Computed values

formula & space group & case & theory & result \\
\hline
monoclinic La2PdAl2 & C2/m, #12 & - & MS-B86bl & average DOS within approximately ±0.4 eV of the Fermi level 0.754 states/eV per atom \\
orthorhombic TlCdBr3 & Pnma, #62 & (001) surface, slab thickness = 7.6 Å & DFT-HSE06 & E_surf 0.07 J m⁻² \\
Fe8Ni2In3Ga & Pm & - & DFT-PBEsol & ρ_calc 8.959 g/cm3; average nearest-neighbor distance ⟨dNN⟩ 2.428 Å; lattice parameter a 6.590 Å; b 4.117 Å; c lattice constant 7.160 Å; β angle of the conventional unit cell 111.0 degrees \\
ST12 Ge & - & (100) surface, d_slab = 8.9 Å, hydrogen termination & LAK & ionization energy 5.15 eV \\